GdCoGa2 [Cmmm] | MACE-MPA-0 (machine-learned potential) | volume per atom 18 Å³/atom
SiGe4 [R-3m], 4.5 GPa | evGW0@r2SCAN | calculated band gap E_g 0.7 eV; vs experiment: Ge0.8Si0.2 (alloy, Fd-3m) at ambient pressure: band gap 0.86 eV (single crystal)
Ba4Au2BiP [Pmmm] | MACE-MPA-0 (machine-learned potential) | elastic stiffness constant C44 10.37 GPa | Hill-averaged Poisson ratio 0.283 | longitudinal wave velocity of the polycrystalline aggregate 2.478 km s⁻¹ | isotropic aggregate V_S 1.364 km s⁻¹ | elastic-constant Debye temperature T_D 139.2 K
CaAuSb [P63mc], (10-10) biaxial strain, ε = +1.6% | r2SCAN meta-GGA | strain energy 3.170 meV atom⁻¹ | average in-plane stress (σ_xx + σ_yy)/2 (tensile > 0) 1.282 GPa